Calculated properties

| Crystal | Space group | Case | Method | Result |
|---|---|---|---|---|
| TaNb2 | I4/mmm | (001) surface, 9.8 Å film | DFT (PBEsol) | theoretical E_gap 0.00 eV |
| RhZn2Ga | P63/mmc | (0001) surface, 11.9 Å film | r2SCAN meta-GGA | surface energy σ 1.15 J m-2 |
| Mg3Y3IrPt2 | P31m | neutral Pt-on-Mg antisite, 27-atom cell | v2-sregTM | DOS near E_F (about ±0.4 eV) 0.620 states/eV per atom |
| Pd4Cu3Ga2 | P-3m1 | - | PET-OMat-S (machine-learned potential) | elastic stiffness constant C44 37.85 GPa; Poisson's ratio ν_H in the Hill approximation 0.378; longitudinal acoustic velocity (polycrystalline average) 4.477 km/s; speed of sound (shear waves, polycrystal) 1.982 km/s; θ_D from elastic constants 276.8 K |
| La3InGe | Fmmm | - | MACE-MPA-0 (machine-learned potential) | bulk modulus B 48 GPa |
| Ni5GeSi | P4/mmm | Ga substituting for Ge, 1 in 4 | r2SCAN meta-GGA | lattice constant a 3.622 Å; c 6.127 Å; average distance from the dopant site to its 12 nearest neighbors 2.519 Å; relative variation of the volume per atom 0.079 % |
| InGa2BAs4(010) surface | Cm | 9.8 Å slab | r2SCAN meta-GGA | E_vac − E_CBM 4.21 eV |
| Sc4RuCo | I422 | neutral cobalt-site vacancy, 24-atom cell, chemical potentials of the pure elements | r2SCAN meta-GGA | energy of formation 1.13 eV |
| Ag2CuSn | Pm | - | r2SCAN meta-GGA | heat of formation 0.08 eV/atom |
| NbCo2Al3 | P4/mmm | - | PBEsol+DMFT | largest long-lived d-shell local moment in the paramagnetic state 0.218 μB; largest instantaneous d-shell magnetic moment 1.716 μB; quasi-particle mass in units of the bare band mass 1.375 |
| Zn6S5Te(100) surface | C2 | 11.6 Å slab | r2SCAN meta-GGA | theoretical E_gap 2.40 eV |
| CsRbBr2F2(100) surface | I4mm | 8.3 Å slab | HSE06 hybrid DFT | average nearest-neighbour interatomic distance 2.502 Å; film thickness (nucleus to nucleus) 6.769 Å; smallest interatomic separation 2.334 Å |